Computed values

Within transition-state theory on optB88-vdW//r²SCAN+rVV10, the reaction MoCl5 → MoCl4* + Cl* at a full inhibitor layer of benzaldehyde (bound by benzaldehyde → C7H5O* + ½ H2; 2.0 per nm²) on bare (110) face of molybdenum (1.54 nm² cell, gas at 10 Pa) (remark: not checked against measurements; an upper limit; the inhibitors move aside, over an unknown barrier; with estimated vibrations) is found to have a log10 of the reaction probability per surface collision at 400 °C of 0.0.

Within transition-state theory with Eckart tunneling on ωB97M-V//ωB97X-D3(BJ), the gas-phase abstraction Pt(CH3)3Cp + H → Pt(CH2)(CH3)2Cp + H2 (remark: not checked against measurements) is found to have a common logarithm of the limiting high-pressure reaction probability per collision at 100 °C of -6.6, a common logarithm of the limiting high-pressure reaction probability per collision at 200 °C of -5.8, a common logarithm of the limiting high-pressure reaction probability per collision at 300 °C of -5.3 and a common logarithm of the limiting high-pressure reaction probability per collision at 400 °C of -4.9.

Within transition-state theory with Eckart tunneling on ωB97M-V//ωB97X-D3(BJ), the oxidative addition NiCl₂(g) + H₂O(g) → NiH(OH)Cl₂(g) (remark: this method missed its lab check on rates; needs a change of spin, so may be far slower; may be far slower at low pressure; a path in another spin may be far faster) is found to have a log_10(reactive collisions/total collisions) at 100 °C for the triplet path in the high-P limit of -46.1, a log_10(reactive collisions/total collisions) at 200 °C for the triplet path in the high-P limit of -36.8, a log_10(reactive collisions/total collisions) at 300 °C for the triplet path in the high-P limit of -30.7 and a log_10(reactive collisions/total collisions) at 400 °C for the triplet path in the high-P limit of -26.4.

The reaction OH* + BuPO3H2 → O2P(OH)Bu* + H2O (BuPO3H2 = butylphosphonic acid) on wurtzite-type CoO(0001) surface with a bridging OH coverage of 5.7 nm⁻² (model of the native oxide of Co) (1.40 nm² cell, gas at 10 Pa) was studied in transition-state theory on r²SCAN+rVV10 (remark: this method missed its lab check on sticking probabilities; an upper limit; no saddle was found; with estimated vibrations), where its log10 of the reaction probability per surface collision at 250 °C equals 0.0.